DFT results

When CsNa2SbSeS3 [Cm] is calculated with LDA (remark: doubtful: it includes the strain energy of another functional's geometry), the formation energy referenced to the I-42m phases of CsNa2SbSe4 and CsNa2SbS4 is 0.358 meV per atom. We ran HSE06 on Na2CsSbSe3S [Cm] (remark: doubtful: it includes the strain energy of another functional's geometry) and found that its formation energy referenced to the I-42m phases of CsNa2SbSe4 and CsNa2SbS4 is 1.554 meV per atom.